KHSe3 (100) surface in P-1, triclinic, d_slab = 12.6 Å / HISS / computed smallest direct gap 2.298 eV
LaRh6Si3Sb in P-6m2, Pb substituting for Si, 1 in 9 / r2SCAN / density of states within about 0.4 eV of the Fermi level 0.407 states/eV per atom
YbVO4 in I41/amd, tetragonal, titanium on the ytterbium site (Ti_Yb), sublattice concentration 1/6 / HSE06 (remark: doubtful: the run may have ended in a false, metastable or unconverged electronic or spin state) / net spin moment of the cell 4 μB
GdSF in P4/nmm, neutral F vacancy, 24-atom cell / HSE06 (remark: doubtful) / largest spin moment on one atom 6.866 μB
VCo3Ga2 (110) surface in P4/mmm, tetragonal, d_slab = 7.6 Å / r2SCAN (remark: doubtful: the cells may be in different spin or electronic states, so their differences needn't come from the stated change) / work function 4.69 eV
RbSr2O6I in R-3, rhombohedral, tellurium on the iodine site (Te_I), sublattice concentration 1/4 / r²SCAN+D3(BJ)-ATM (remark: doubtful: it includes the strain energy of another functional's geometry) / substitution energy -1.03 eV
Sr3PbTe4 in P4/mmm, (110) surface, 9.8 Å film / HSE06 / ionization energy 4.82 eV
PtPdSi in Amm2, orthorhombic / PBEsol / energy of formation -0.72 eV/atom